First-principles data

BaCuBiTe3 in P2_1/m, No. 11 by WC => calculated E_g (direct) 0.447 eV
LaMnIn5 in P4/mmm, No. 123, Hg atom occupying an In lattice site (Hg_In) (12-fold site), 1 out of 20 by PET-OMat-S (machine-learned potential) => substitution energy E_sub 0.12 eV
Cu2HgSiS2Se2 in P1, No. 1 by DFT (PBEsol) => calculated bandgap energy 0.16 eV
TiWN in I4_1md, No. 109, (110) facet, 7.4-Å-thick slab by rev-vdW-DF2 (remark: doubtful: it includes the strain energy of another functional's geometry) => γ_surf 3.27 J/m2